DFT results

compound, space group, system, functional, remark, isotropic hyperfine constant a_iso of ¹³⁹La [MHz], b(¹³⁹La) (A∥ = a_iso + 2b) [MHz]
hexagonal La2O3, P-3m1, "Cu on La's site, charge +2, spin 1, about C1 symmetry, nucleus: La with 7 O at 2.34 to 2.81 Å, 2.72 Å from the atom with the most spin, mean of 2 alike", PBEsol on HSE06 geometries, "a lower, rearranged state exists; the isotropic part lacks core polarization", -4.56, -0.20